DFT results

We ran r²SCAN on PaSi$_2$ (#191) and found that its bandwidth of hyperbolic dispersion is 0.00 eV and its mean imaginary dielectric constant ε₂ due to interband transitions at wavelengths of 800 to 2500 nm is 46.